Crystal & Space group & System & Functional & Result \\
\hline
triclinic Y5BiSc2O12 & P1 & - & GGA-PBEsol & optical transition energy (median) 7.748 eV; excess enthalpy over a mechanical mixture of R-3 Y3ScO6 and R-3 Bi3ScO6 5.054 meV atom⁻¹ \\
InSb3Se4Te2 & - & sheet & GGA-PBEsol & calculated bandgap 0.5 eV \\
monoclinic Ta3Nb3W & Cm & - & GGA-PBEsol & N(E) within ~0.4 eV of EF 1.184 states/eV per atom; excess enthalpy over a mechanical mixture of C2/m Ta6W and C2/m Nb6W 4.157 meV atom⁻¹ \\
HfSe3 & - & neutral Se vacancy (4-fold site) in a sheet, 32-atom cell & HSE & calculated maximum gap around the Fermi energy 0.628 eV; calculated HOMO-LUMO energy gap ΔEHL 0.000 eV \\